When Ti4NiRh in P4/mmm (-3% biaxial strain in the (001) plane) is calculated with GGA-PBEsol, the cell volume per atom is 14.2 A^3/atom. We ran r2SCAN+D3(BJ) on PtNb2Se6 in C2/m (-0.8% biaxial strain in the (010) plane) and found that its distance from selenium to the furthest atom in its first coordination sphere is 2.729 Å and its out-of-plane strain normal to (010) is 0.236 %. We ran vdW-DF-cx on TiPt2S2Se4 in #164 (+2% biaxial strain in the (0001) plane) and found that its D(E) averaged from about 0.2 eV below to about 0.2 eV above EF is 0.369 states/eV per atom, its E_strained − E_unstrained is 7.298 meV atom⁻¹ and its average in-plane stress (σxx + σyy)/2 (tensile > 0) is 2.854 GPa. We ran HSE03+SOC on Ba2InBi5 in #107 (-3.6% uniaxial strain along [110]) and found that its D(E) averaged from about 0.2 eV below to about 0.2 eV above EF is 0.583 states/eV per atom. When Cd6S2SeTe3 in #156 is calculated with mTASK, the reciprocal of the direction-averaged inverse hole effective mass is 0.354 m_e. When C4O2S4 in P21/c (at 1 GPa) is calculated with LDA, the reciprocal of the direction-averaged inverse hole effective mass is 3.211 m_e. When Ce2YMn4Sn4 in #71 is calculated with PET-OMat-S (machine-learned potential), the polycrystalline shear modulus in the Voigt-Reuss-Hill approximation is 34.39 GPa, the Young's modulus E in the Hill approximation is 86.03 GPa, the Poisson's ratio (Voigt–Reuss–Hill average) is 0.251, the speed of sound (longitudinal, polycrystalline) is 3.785 km/s, the shear sound speed (polycrystalline) is 2.183 km/s and the θD from the mean sound velocity is 256.5 K. We ran PET-OMat-S (machine-learned potential) on La2AgPtGa4Al8 in #139 and found that its formation energy per atom is -0.50 eV per atom.